DFT results

HSE predicts that PbSrH₂O₂ClBr (space group P3m1, no. 156) (uniaxially strained by +1.6% along [112̄0], zero transverse strain) has a m_e* of 0.51 m0.
r²SCAN gives ordered Mg₀.₇₅Cd₀.₂₅F₂ (space group Cmmm, no. 65) a m_e* of 0.59 m0.
GGA-PBEsol gives AgGaBa₂O₄ (space group P4/mmm, no. 123) a m_e* of 0.24 m0.
r²SCAN gives Al₆NP₄As (space group P3m1, no. 156) a m_e* of 0.28 m0.
GGA-PBEsol predicts that Hf2NbVO8F2 (space group Cm) (at 4 GPa) (remark: doubtful) has a m_e* of 2.21 m0.
HSE predicts that Li₃PSe₄ (space group Pmn2₁, no. 31) ((010) plane strained biaxially by -1.6%) (remark: doubtful) has a m_e* of 0.63 m0.
HSE gives rocksaline WMgN₂ ((0001) plane strained biaxially by +2%) (remark: doubtful: two programs disagree under PBEsol) a m_e* of 0.39 m0.
HSE06+D3(BJ) gives C18H8N4O2 (space group C2/m) (-1% uniaxial strain along [100]) (remark: doubtful) a m_e* of 1.40 m0.
TPSS predicts that Ga2SiGeO6 (space group P31m) (at 12 GPa) has a m_e* of 0.37 m0.
TASK gives AlSbSSe3 (space group P1) a m_e* of 0.88 m0.
GGA-PBEsol predicts that CoCs₂H₄ (space group I4/mmm, no. 139) has a m_e* of 2.09 m0.
HSE predicts that W₂PbSrO₈ (space group I4̄, no. 82) (at the lattice parameters of BaSrW₂O₈) has a m_e* of 1.18 m0.